Calculated properties

With r2SCAN+rVV10, we obtain for the band of the torsion of OH bonded to Si (one mode per cell) at the reacting site after the step O-H* + Hf(NEt2)4 → O-Hf(NEt2)3* + HNEt2 on α-cristobalite SiO2(101) with 4.9 single silanols per nm² (1.6 nm² cell) (remark: such values missed their lab check in r2SCAN+rVV10; the product may have lower forms) a harmonic frequency of 987 cm⁻¹.
Calculations on Rh on Hf's site in monoclinic HfO2 (space group P21/c) (charge +2, spin 3/2, about C1 symmetry, nucleus: O with 1 Rh at 1.90 Å and 2 Hf at 2.13 Å, 1.9 Å from the atom with the most spin) with DFT-HSE06 (remark: a lower, rearranged state exists) yield a local p-channel spin population (PAW-sphere projection) of 0.093 electrons.
Calculations on O out-diffusion at the Pd(111) surface (adsorbate density 15.1 O nm⁻² (9/cell), subsurface-to-surface path of the weakest-bound atom between its lowest-energy sites, initial depth up to 2.15 Å, remaining adsorbates on the surface) with rev-vdW-DF2 (remark: not checked against measurements; a host atom moved far off its site; metastable, as a structure with a displaced host atom lies over 1 eV lower; the highest saddle may be that of a move along the surface; the saddle leads to a state with a displaced host atom; not the effective barrier, as the route passes a lower minimum that would trap the atom) yield an energy of the saddle point relative to the starting site, without zero-point energy of 1.50 eV.
With DD-PBE0 on HSE06 geometries, we obtain for Ir_{Al} in alpha-Al2O3 (charge -3, spin 1/2, about C1 symmetry, nucleus: O with 4 Al at 1.79 to 2.08 Å, 2.84 Å from the atom with the most spin) (remark: this charge is never the stable one) a ¹⁷O A_iso of -8.75 MHz, an A_dip(¹⁷O) (A∥ = A_iso + 2A_dip) of -2.16 MHz, an e²qQ/h for ¹⁷O of 2.92 MHz and a ∫(ρ↑ − ρ↓) dV over the atom's Voronoi cell of 0.010 electrons.
Calculations on an O atom (bonded to 3 Ga; 2.99 Å from the defect) at an O vacancy holding one H (charge +1; as H on metal; the missing O was bonded to 1 Ga and 2 Zn; nearest metals Ga at 1.8 Å, Zn at 1.9 Å, Zn at 2.6 Å, Zn at 3.4 Å and Ga at 3.4 Å) in amorphous Ga-Zn oxide (Ga:Zn = 1:2) with DFT-r2SCAN (remark: such values missed their lab check; a learned potential made the glass) yield a ¹⁷O NMR quadrupolar coupling parameter C_Q of 5.80 MHz and a ηQ of 0.34.
Calculations on the F_{i}-Mg_{Si} complex in 4H-CSi (space group P63mc) (4H polytype, charge 0, spin 1/2, on the quasi-cubic site of Si, about Cs symmetry, nucleus: C with 3 Si at 1.85 to 1.86 Å and 1 Mg at 2.19 Å, with the most spin) with DD-PBE0 on HSE06 geometries yield an isotropic HFCC for ¹³C of 49.6 MHz, a ¹³C anisotropic hyperfine parameter b (A∥ = a + 2b) of 54.4 MHz and a ∫(ρ↑ − ρ↓) dV over the atom's Voronoi cell of 0.567 electrons.
With DFT-PBEsol, we obtain for N_{i} in zinc blende Ge0.5Si0.5 (space group F-43m) (ordered host, defect in charge state +1) (remark: rough, as its electronic state depends on the k-points; rough, as an atom is too loosely held to be harmonic; the force constants are rough) a N self-force constant along the softest principal axis of 2.1 eV/Å², an intermediate principal on-site spring constant k_mid of nitrogen of 19.7 eV/Å² and an on-site IFC of N (stiffest axis) of 31.8 eV/Å².
With harmonic transition-state theory on r2SCAN+rVV10//rev-vdW-DF2, we obtain for the reaction Ru(dmbd)(CO)3* → Ru(CO)3* + dmbd* on Al-terminated RuAl(100) precovered with 4.3 C2H5 per nm² (1.61 nm² cell, dmbd: 2,3-dimethylbutadiene) (remark: the same calculation in rev-vdW-DF2 missed its lab check on clean surfaces' barriers; a lower path may have been missed; DFT didn't follow the whole path; may be too fast, as any rise to the separated fragments isn't counted) a log₁₀ of the forward rate constant kf (s⁻¹) at 200 °C of -3.9, a log₁₀ of the forward rate constant kf (s⁻¹) at 300 °C of -0.9, a log₁₀ of the forward rate constant kf (s⁻¹) at 400 °C of 1.2 and a log₁₀ of the reaction probability per gas-surface collision at 300 °C, without blocking by the layer of -13.6.
Calculations on Pd_{Ge} in tetragonal GeO2 (total magnetic moment 0 μB for q = 0 and 1 μB for q = -1) with HISS + one-dimensional multiphonon theory with HSE06 coupling (remark: from an extrapolated curve; such values missed their lab check badly, and real capture can be far faster) yield a σn(T = 300 K) for direct multiphonon capture of an electron at a defect of charge 0 of 7.9e-16 cm².
Calculations on an O atom (bonded to 4 In; 3.05 Å from the defect) at an O vacancy holding two H (charge 0; as two H on metals; the missing O was bonded to 3 In and 1 Zn; nearest metals In at 2.0 Å, In at 2.1 Å, In at 2.4 Å, Zn at 2.7 Å and In at 3.3 Å) in a-InZnO (In:Zn = 2:1) with LAK on r2SCAN geometries (remark: such values missed their lab check; a learned potential made the glass) yield a ¹⁷O NMR quadrupolar coupling parameter C_Q of 2.46 MHz.
With RPBE, we obtain for KO3Ta (space group Pm-3m) (cubic perovskite, uniaxial tension along [110], lateral stresses relaxed) (remark: past the first instability in r2SCAN) a tensile Cauchy stress σ at a strain of 15% of 33.3 GPa, a tensile Cauchy stress σ at a strain of 17.5% of 37.3 GPa, a tensile Cauchy stress σ at a strain of 20% of 40.8 GPa, a tensile Cauchy stress σ at a strain of 22.5% of 43.7 GPa, a tensile Cauchy stress σ at a strain of 25% of 46.2 GPa and a tensile Cauchy stress σ at a strain of 27.5% of 48.1 GPa.
Calculations on a single C atom on a freestanding 1H-MoS2 monolayer with one S vacancy in the top surface (at the penetration transition state) with r2SCAN+rVV10 (remark: bonds of the sheet break open; new bonds form within the sheet) yield a z coordinate above the sheet's mid-plane of 0.08 Å, an AIM atomic charge q(C) of -0.76 e, a site-projected magnetic moment of C inside its PAW sphere of 0.00 Bohr magnetons, a closest C···S contact distance between guest and sheet of 1.79 Å, a closest C···Mo contact distance between guest and sheet of 2.12 Å and a displacement of the most displaced sheet atom of 1.13 Å.
Calculations on Ca/Nb co-substituted GaN in the layered hexagonal phase, kept flat, with cation-site fractions of 25% and 12.5%, respectively (σ = 0, single SQS configuration, Ga30Ca12Nb6N48) with r2SCAN+rVV10 (remark: not checked against measurements) yield a relative energy with respect to the wurtzite phase of 211.7 meV per formula unit.
With DFT-r2SCAN, we obtain for Ca_{Ga} in zinc blende AsGa (charge -1, atom: As with 3 Ga at 2.40 Å and 1 Ca at 2.73 Å, 2.7 Å from the defect) a net Bader charge on As in the ground state of -0.91 e and a Δq_Bader(As) relative to the pristine bulk of -0.24 e.
With r2SCAN+rVV10//rev-vdW-DF2, we obtain for the reaction Mo((CH3)3CNH)((CH3)3CN)(NH2)* → Mo((CH3)3CNH2)((CH3)3CN)(NH)* on Mo/N-terminated β-Mo2N(001) (remark: this method puts whole depositions too far uphill; the program warned about an electronic state) a reaction energy E_rxn, non-interacting separate adsorbates of 0.78 eV.
With DFT-r2SCAN, we obtain for the 60 Zn atoms in a-InZnO (In:Zn = 1:5) (undefected host, quenched structure no. 5) (remark: such values missed their lab check; a learned potential made the glass) an average magnitude of the ⁶⁷Zn quadrupole coupling constant C_Q over all Zn atoms of 18.9 MHz, a mean absolute ⁶⁷Zn quadrupolar coupling constant C_Q over the 52 sites coordinated by 4 O atoms of 19.8 MHz and a mean absolute ⁶⁷Zn quadrupolar coupling constant C_Q over the 8 sites coordinated by 5 O atoms of 13.4 MHz.
With RPBE ΔSCF on r2SCAN+rVV10 geometries, we obtain for an O atom (in CO; bonded to C) of the adsorbed product of the step Ni(CO)4 → Ni(CO)3* + CO* on Pt(111) (clean surface) (areal coverage of 0.94 per square nanometer) (remark: its lab check passed, but had no case like this; the program warned about the relaxation's electronic state; the product may have lower forms) an O 1s core-level binding energy (CLBE, Fermi-level reference, aligned to one measured peak) of 530.39 eV.
Calculations on K migration by the vacancy mechanism in Nb4N3 (space group I4/mmm) (on Nb's site, paired with a vacancy of Nb) with DFT-r2SCAN yield a q_Bader(K) at the transition state of 0.60 e, a local magnetic moment on K in the transition state of 0 Bohr magnetons, a saddle-point relaxation volume of 5.4 Å3, a nearest potassium-nitrogen distance at the transition state of 2.36 Å and a nearest potassium-niobium distance at the transition state of 2.95 Å.
Calculations on a surface O atom (bonded to 2 La, and to Ta of the adsorbate; level with the adsorbate-free surface's top heavy atom) beside the adsorbed product of the step O-H* + O-Ta(NMe2)4* → (O)2Ta(NMe2)3* + HNMe2 (earlier: Ta(NMe2)5 binds at O-H and loses NMe2 as HNMe2) on hydroxylated h-La2O3(0001) with 10.0 OH nm⁻² (areal coverage of 0.83 per square nanometer) with PBEsol ΔSCF on r2SCAN+rVV10 geometries (remark: its lab check passed, but had no case like this; one of several forms of this termination; the surface is metastable, as it has a lower form; the product may have lower forms; a little less sure, as it converged slowly) yield a binding energy Eb of the oxygen 1s level with respect to the vacuum level of the surface without adsorbates (calibrated to one measured line) of 532.87 eV.
Calculations on Si on Y's site in cubic Y2O3 (space group Ia-3) (on the Y site with 6 O neighbours at a mean 2.28 Å, net spin 1 μB at charge 0 and 0 μB at charge -1, in a metastable form at charge 0) with DFT-r2SCAN (remark: it has rearranged away from the named sites; one charge is never the lowest (negative U)) yield a configuration-coordinate difference ΔQ between the q = 0 and q = -1 equilibrium geometries of 2.37 amu^½ Å and a largest single-atom relaxation between charge states 0 and -1 of 0.15 Å.
Calculations on the band of the O-C stretch of CH3 bonded to O (mixed with the C-C stretch of CH2 bonded to C and Si; 3 modes per cell) at the reacting site after the step Si-H* + Si(nPr)(OMe)3 → Si-Si(nPr)(OMe)2* + MeOH on H-saturated Si(100)-2×1 (two H per dimer, one on each Si) (simulation cell of 1.2 nm²) with rev-vdW-DF2 (remark: not checked against measurements; the product may have lower forms) yield a per-cell infrared absorption intensity for light polarized normal to the surface of 38 km/mol.
With r2SCAN on r2SCAN+rVV10 geometries, we obtain for the reaction Si-C + HBr → Si-Br + H-C of one molecule with one Si-C bond in hybrid organosilica glass (SiCOH) with CH2 substituted for one in four bridging oxygens (simulation cell Si32C16O48H32) (site selected as typical, Si–C distance 1.85 Å, first shell of 2 O and 2 C for the attacked Si, 2 H and 2 Si for the leaving C, Si–C–neighbor angles 109°, 109°, 110°) (remark: not checked against measurements; the glass is a bond-switching model) an energy of the molecular precursor state relative to the gas-phase molecule plus the empty glass of 0.55 eV.
With DFT-PBEsol, we obtain for polar orthorhombic (Pca21) Hf0.5Zr0.5O2 with Ti on 12.5% of the cation sites ((111) film at -2% biaxial strain, one quasi-random Hf14Zr14Ti4O64 cell, single domain, axis 1 the long one and 3 along the polarization as counted from fluorite) (remark: not checked against measurements) an e33 of -1.92 C m⁻², an e31 of -1.76 C m⁻², an e32 of -1.98 C m⁻², an e15 of -0.31 C m⁻² and an e24 of 0.91 C m⁻².
With DFT-r2SCAN, we obtain for P impurity at the fcc Cu Σ9[1-10](111)/(-1-15) asymmetric tilt grain boundary (most compressed Cu substitutional site, solute coverage 1/1.00 nm⁻²) (remark: this method missed its lab check) a solute segregation energy, referenced to a substitutional site in bulk Cu (negative values favour segregation) of -0.43 eV.